First-principles data

| formula | space group | functional | electronic density of states near the Fermi level (within about 0.4 eV) [states/eV per atom] |
|---|---|---|---|
| TiTaTe | P4/nmm | TM | 0.687 |